Computed values

Y2Ag3 (space group Fdd2) | r2SCAN | electron occupation of the 4d subshell per yttrium atom 2.1 | mean energy of the filled yttrium 4d states measured from the Fermi level -1.89 eV | electron occupation of the 4d subshell per silver atom 9.8 | mean energy of the filled silver 4d states measured from the Fermi level -5.23 eV